First-principles data

According to r2SCAN+rVV10 with HSE06 band edges, GaSe on HgI2 has a conduction band offset Ec(top layer) − Ec(bottom layer) of 0.515 eV.
At the r2SCAN+rVV10 with HSE06 band edges level, the 2D heterostructure calcium iodide/germanium selenide shows a conduction band offset Ec(top layer) − Ec(bottom layer) of 0.702 eV.
At the r2SCAN+rVV10 with HSE06 band edges level, ZrNI on InSe shows a conduction band offset Ec(top layer) − Ec(bottom layer) of -0.177 eV.
At the r2SCAN+rVV10 with HSE06 band edges level, the 2D heterostructure cadmium iodide/PtTeSe shows a conduction band offset Ec(top layer) − Ec(bottom layer) of 0.920 eV.